Simulation summary

Q: What does DD-r2SCANH give for monoclinic ordered Cd0.25Zn0.75Se0.5Te0.5 in Pm, no. 6 (-1.2% (010) biaxial strain)?
A: The calculated bandgap energy is 1.8 eV.